Simulation summary

Q: What does r2SCAN-D4//ωB97X-D3(BJ) give for the oxidative addition reaction CoCl2 + H2 → CoH2Cl2 in the gas phase (remark: the same calculation in ωB97M-V missed its lab check on transition metals' reaction enthalpies; a species has a lower, rearranged form; a species is a high-lying doublet, not what would really form)?
A: The enthalpy change from reactants to products at 298 K is 117.3 kJ/mol.

Task: estimate the CCSD(T)//ωB97X-D3(BJ) result for TiI4 + CH3 → TiI3 + CH3I (abstraction, gas phase) (remark: the same calculation in ωB97M-V missed its lab check on transition metals' reaction enthalpies).
Answer: enthalpy change from reactants to products at 298 K 12.0 kJ/mol